First-principles data

* Cd2HgSe3 [Cc], -1.5% biaxial strain in the (001) plane: PBEsol cell volume per atom 27.9 Å³ per atom
* CsInSe₂ [C2/c]: r2SCAN cell volume per atom 38.5 Å³ per atom
* Al₂ZrO₅ [Cmcm]: rigid-ion Morse (force field) cell volume per atom 11.2 Å³ per atom
* AgCu₂AsTe₄ [I4̄2m], -0.8% biaxial strain in the (001) plane: PET-OMAD-S (machine-learned potential) cell volume per atom 27.4 Å³ per atom
* BePb₄SSe₄ [R3m]: r2SCAN+SOC cell volume per atom 32.4 Å³ per atom
* CoAs2O6 [P-31m]: PET-OMat-S (machine-learned potential) (remark: not the ground state) cell volume per atom 10.4 Å³ per atom
* Pb₄Ge₃Sn [P3m1]: PBEsol cell volume per atom 33.0 Å³ per atom
* As₂Ga₂AlSb₅ [R3m]: PBEsol cell volume per atom 30.6 Å³ per atom
* CoNi₅Mg₂C₂ [I4/mmm]: PBEsol cell volume per atom 10.7 Å³ per atom
* AuAgIn₄ [P4/mmm]: WC cell volume per atom 23.9 Å³ per atom
* Na₂AlI₃ [Immm]: PBEsol (remark: doubtful: it relaxed to a cell whose proportions differ from the given one's by over 8%) cell volume per atom 33.4 Å³ per atom
* TaSiC₂ [Pmn2₁]: r2SCAN cell volume per atom 12.1 Å³ per atom